DFT (PBEsol) predicts that Sc5C (R-3m) has a density of states within about 0.2 eV of the Fermi level of 1.371 states/eV per atom, a shear modulus (Hill average) of 32.02 GPa, a Young's modulus (Hill average) of 82.69 GPa, an elastic constant C11 of 135.4 GPa, an elastic constant C12 of 49.90 GPa and an elastic constant C13 of 26.50 GPa.
DFT-LDA predicts that AuPdCuMg (Pmmm) (on the lattice of MgPtPdAu) has a density of states within about 0.2 eV of the Fermi level of 0.233 states/eV per atom and a mean Fermi velocity of 8.292 10⁵ m/s.
WC gives BaPtZnAl2 (I4mm) a density of states within about 0.2 eV of the Fermi level of 0.670 states/eV per atom.
HSEsol predicts that Cu2Ni6C (Fm-3m) (on the lattice of Ni6Zn2C) has a density of states within about 0.2 eV of the Fermi level of 0.323 states/eV per atom.
r²SCAN+SOC gives Zn5Sr (F-43m) a density of states within about 0.2 eV of the Fermi level of 0.350 states/eV per atom.
LAK predicts that MgSrBa (Imma) has a density of states within about 0.2 eV of the Fermi level of 1.253 states/eV per atom.
M11-L gives Pd2Pt (P-3m1) (+3% biaxial strain in the (0001) plane) a density of states within about 0.2 eV of the Fermi level of 1.555 states/eV per atom and a mean Fermi velocity of 2.915 10⁵ m/s.
MS1 gives AuNi4 (R-3m) (at 4 GPa) a density of states within about 0.2 eV of the Fermi level of 1.063 states/eV per atom, a spin polarisation near the Fermi level of -71.84 % and a largest spin moment on one atom of 0.831 μB.